Crystal & Case & Functional & Remark & Result \\
\hline
In on Si's site near the interface of amorphous SiO2 on amorphous InGaZnO4 & 0.3 Å into the amorphous SiO2 from interface 2, at a site bonded to 4 O & HISS & one site in one model; the same calculation in HSE06 missed its lab check & E(0/-1) − E$_{V}$, with E$_{V}$ of amorphous InGaZnO$_{4}$ 1.33 eV \\
C on O's site near the interface of amorphous HfO2 on amorphous InGaZnO4 & 0.9 Å into the amorphous InGaZnO4 from interface 1 & HSE06 hybrid DFT & one site in one model; one charge is only metastable; the glass itself may hold the carrier; includes a wider rearrangement of the stack; this method missed its lab check & E(+4/+2) − E$_{V}$, with E$_{V}$ of amorphous InGaZnO$_{4}$ 3.39 eV; E(+1/0) − E$_{V}$, with E$_{V}$ of amorphous InGaZnO$_{4}$ 3.03 eV \\
interstitial O near the a-Al$_{2}$O$_{3}$/a-InGaZnO$_{4}$ interface & site 2.3 Å deep on the a-Al$_{2}$O$_{3}$ side of interface 1, coordination 1 Al + 1 In + 1 O for q = +1, 2 Al + 1 In for q = -2 & HISS & one site in one model; a metastable level in HSE06; includes a wider rearrangement of the stack; the defect moves or rebonds away from this site; not converged with the cell's size; its depth differs with its charge; the same calculation in HSE06 missed its lab check & E(-1/-2) − E$_{V}$, with E$_{V}$ of amorphous InGaZnO$_{4}$ 1.74 eV \\